Computed values

InAl5As6 (Pmm2) / PBEsol / minimum optical phonon frequency ω$_{min}$ at the Γ point (imaginary modes negative) 50.26 cm-1